DFT results

When La replacing Pb (La_Pb) in wulfenite (lead molybdate) is calculated with the study of a defect in DD-RSH-CAM (with r2SCAN's lattice and size correction), the DD-RSH-CAM donor transition level below the conduction band minimum is 0.97 eV and the deepest defect level from the nearest band edge (DD-RSH-CAM) is 0.97 eV.